1. LaScO3 (P3m1): PBEsol formation energy per atom -3.41 eV/atom
2. cubic InN: PBEsol formation energy per atom 0.00 eV/atom [experiment: InN (wurtzite, P63mc): formation enthalpy -21 kJ/mol (298 K)]
3. chromium rhenium oxide CrReO6 (P4mm): TPSS (remark: doubtful: it includes the strain energy of another functional's geometry) formation energy per atom -1.42 eV/atom
4. TaNb2TiCo8 (P3m1): PBEsol (remark: doubtful) formation energy per atom -0.24 eV/atom